Calculated properties

Compound & Space group & Theory & Formation energy from the elements [eV per atom] \\
\hline
YbUB$_2$O$_6$ & R$\bar{3}$ & r²SCAN+U & -3.18 \\